According to AM05, tetragonal CaMgAuSi2 (I-4m2, #119) has a lowest Γ-point phonon frequency excluding acoustic modes (imaginary reported as negative) of 107.7 1/cm.
At the r²SCAN level, L12 TiCo3 (+2.4% uniaxial strain along [111]) (remark: doubtful) shows a DOS within ~0.2 eV of E_F of 0.821 states/eV per atom, an average v_F of 2.789 10⁵ m/s, a near-E_F spin polarization of -92.79 %, a maximum local spin moment of 1.304 Bohr magnetons, a strain energy of 6.819 meV atom⁻¹ and an applied uniaxial stress (σ > 0 for tension) of 7.769 GPa.
According to r²SCAN, monoclinic AuCuO (P21/m, #11) (-1% biaxial strain in the (100) plane) has a volume per atom of 15.1 Å³/atom.
At the MGGAC level, LiTiRhSn (F-43m) (on the lattice of LiZrRhSn) shows a calculated smallest valence-to-conduction band gap at the same k-point of 1.492 eV.